{"compound": "an O vacancy near the interface of amorphous HfO2 on amorphous InGa3Zn2O8", "system": "1.0 Å into the amorphous HfO2 from interface 1, total charge +1, reaction: H in the O vacancy → the vacancy + H on a nearby anion", "method": "r²SCAN + transition-state theory with a kT/h prefactor", "remark": "one path at one site in one model; the products have a lower arrangement; not checked against measurements", "log10 of the backward rate constant in s⁻¹, including ZPE correction, at 125 °C": 8.3, "log10 of the backward rate constant in s⁻¹, including ZPE correction, at 400 °C": 10.4}
{"compound": "δ-TaN", "space_group": "Fm-3m", "method": "r²SCAN+SOC", "remark": "not checked against measurements; the lattice has imaginary phonons at 295 K in one or more functionals", "ballistic conductance per unit area across the (001) plane [×10¹⁵ S/m²]": 1.39, "ballistic conductance per unit area across the (110) plane [×10¹⁵ S/m²]": 1.55, "ballistic conductance per unit area across the (111) plane [×10¹⁵ S/m²]": 1.58, "ballistic conductance per area, mean over all planes [×10¹⁵ S/m²]": 1.53}
{"compound": "Zr6PtSb2", "space_group": "P-62m", "system": "r2SCAN structure", "method": "HSE06 + Boltzmann transport with a constant mean free path", "remark": "not checked against measurements", "transverse orbital magnetoresistance ratio averaged over three axes for field times mean free path of 100 T nm [%]": 1.1, "transverse orbital magnetoresistance ratio averaged over three axes for field times mean free path of 1000 T nm [%]": 46, "orbital LMR at B × MFP = 100 T nm (mean of three axes) [%]": 0.58, "orbital LMR at B × MFP = 1000 T nm (mean of three axes) [%]": 24}
{"compound": "the aqueous cleavage of the Ga-P bond of Ga(OH)2(H2O)-PH2 (a cluster model of GaP) by acid hydrolysis with H3O⁺", "system": "2 further explicit waters, etchant at 1 mol/L, hydrolysis", "method": "PBE0-D3(BJ)/SMD//B3LYP-D4", "remark": "this method missed its lab check; includes the metal's uptake of water; the metal may hold too few waters", "complexation free energy at 25 °C (reactant complex minus separated reactants) [kJ mol⁻¹]": -34.0, "Gibbs energy of the first transition state relative to the separated reactants (3 H transfers, 25 °C) [kJ/mol]": 24.7, "Gibbs free energy change from the separated reactants to the product complex at 25 °C [kJ mol⁻¹]": -16.6}
{"compound": "adsorbed SiF₄ on a bare monoclinic ZrO₂ (1̄11) surface", "system": "coverage 0.75 per nm², reacted: split into SiF3 (on O and Zr) and F (on Zr), 1 Si-F bond opened", "method": "r²SCAN+rVV10", "remark": "not checked against measurements; other products may be lower", "energy change on reactive adsorption of the gas-phase molecule (negative if exothermic) [eV]": -2.36}
{"compound": "tetragonal (P42/nmc) ZrO₂ doped with 6.25 at.% Ge (cation basis)", "system": "Zr₃₀Ge₂O₆₄ SQS supercell, one configuration, matched to the polar phase's (111) plane at -2% biaxial strain, own lowest-energy orientation", "method": "r²SCAN+rVV10", "average Born effective charge of Ge [e]": 3.96, "average Born effective charge of Zr [e]": 5.39, "average Born effective charge of O [e]": -2.65}
{"compound": "(001)-oriented SrRuO₃/P4mm-PbZr₀.₅Ti₀.₅O₃/SrRuO₃ heterostructure with SrO-terminated electrodes under short-circuit boundary conditions", "system": "17 cation planes thick, ending in (Zr,Ti)O2, ordered alloy, cubic perovskite SrRuO3 strained to fit the film, abrupt single-domain model, planes counted from the interface that the polarization points away from", "method": "r²SCAN+rVV10", "remark": "not checked against measurements", "DOS(EF) of cation plane 13 [per eV per cation]": 3.7e-05, "DOS(EF) of cation plane 14 [per eV per cation]": 4.8e-05, "DOS(EF) of cation plane 15 [per eV per cation]": 0.0011, "DOS(EF) of cation plane 16 [per eV per cation]": 0.0021, "DOS(EF) of cation plane 17 [per eV per cation]": 0.052}
{"compound": "Al₇ScN₈", "space_group": "Cm", "system": "Hf on the Sc site, chemically ordered alloy, growth conditions giving the lowest formation energy, Δμ(Hf) = -3.52 eV, Δμ(Sc) = -3.33 eV with respect to elemental Hf and Sc", "method": "r²SCAN with HSE06 band edges", "remark": "the host itself is unstable; the chemical potentials are unsure; not checked against measurements", "E_form at the VBM (q = +1) [eV]": -2.37, "E_form at the VBM (q = -1) [eV]": 8.13, "E_form at the VBM (q = -2) [eV]": 14.05, "defect formation energy at mid-gap [eV]": 0.31}
{"compound": "silicon (100) surface (2×1) whose dimers each carry one hydrogen atom and one OH group, with all the groups on the same side of the row", "system": "N atom (bonded to 3 Si of the surface) of reacted NF3 (split into N (on Si) and 3 × F (on Si)), 0.85 nm⁻² coverage", "method": "r²SCAN ΔSCF on r²SCAN+rVV10 geometries", "remark": "other products may be lower", "EB(N 1s) (adsorbate-free surface E_vac = 0, calibrated to one experimental line) [eV]": 401.48}
{"compound": "Si₂ adsorbed on the Mo (321) facet", "method": "rev-vdW-DF2", "remark": "an adsorbate's atoms are at most weakly bonded to each other", "sum of net atomic Bader charges over the adsorbate [e]": -0.70, "work-function difference between the surface with and without the adsorbate, one adsorbate per 1.11 nm² [eV]": 0.15, "highest harmonic wavenumber of the adsorbate [cm-1]": 277}
{"compound": "pristine Ru(0001) compared to a-Ta₂O₅ with a surface OH density of 4.7 per nm²", "system": "initial uptake of bis(ethylcyclopentadienyl)ruthenium after the inhibitor butylphosphonic acid (100 Pa; a layer with a one-molecule gap in each cell wherever it stays), precursor supplied at 10 Pa", "method": "transition-state theory on rev-vdW-DF2//r²SCAN+rVV10 (no better than guessing on published processes)", "remark": "this method missed its lab check on sticking probabilities; first steps on ideal surfaces, not a film's selectivity; one patch of a glass that a learned potential made; the slab has a lower form; this approach missed its lab check on selectivity; uptake on Ru(0001) is rough; uptake on Ta2O5 is rough", "log10 of the uptake rate ratio of Ru(0001) to Ta₂O₅ at 150 °C": -0.5, "log10 of the uptake rate ratio of Ru(0001) to Ta₂O₅ at 250 °C": -1.5}
{"compound": "a-InGaZnO₄ (cooling rate 3 K/ps)", "system": "O atom (neighbours Ga at 1.81 Å (which has 4 O), Zn at 1.94 Å (5 O), Zn at 1.99 Å (3 O); 2.85 Å from the defect) at an O vacancy (charge 0; the missing O was bonded to 1 In, 1 Ga and 1 Zn; nearest metals In at 1.7 Å, Zn at 2.0 Å, Ga at 2.1 Å, Zn at 2.8 Å and Ga at 3.1 Å)", "method": "r²SCAN", "remark": "such values missed their lab check; a learned potential made the glass; it may ionize in a larger cell", "oxygen-17 quadrupolar coupling C_Q [MHz]": 4.63, "quadrupolar asymmetry parameter ηQ": 0.54}